{"compound": "amorphous oxide with a metal composition of In:Ga:Zn = 2:3:1", "system": "In atom (bonded to 5 O; to 4 O without the defect; 2.62 Å from the defect) at interstitial H (charge +1; as a hydroxyl; nearest metals Zn at 2.3 Å, Ga at 2.6 Å, In at 2.6 Å, In at 2.7 Å and Ga at 2.9 Å)", "method": "HSE06 on r2SCAN geometries", "remark": "such values missed their lab check, which had only other elements; a learned potential made the glass", "indium-115 quadrupolar coupling C_Q [MHz]": -233}
{"compound": "amorphous oxide with a metal composition of In:Ga:Zn = 5:1:6", "system": "In atom (bonded to 5 O; 3.91 Å from the defect) at an O vacancy holding one H (charge -1; as H on metal; the missing O was bonded to 2 In and 2 Zn; nearest metals Zn at 2.0 Å, In at 2.0 Å, Zn at 2.2 Å, In at 2.4 Å and Zn at 3.1 Å)", "method": "LAK on r2SCAN geometries", "remark": "such values missed their lab check, which had only other elements; a learned potential made the glass; it may ionize in a larger cell; metals trap two of the electrons, and in HSE06 such forms are almost never as stable as charge +1", "indium-115 quadrupolar coupling C_Q [MHz]": -121}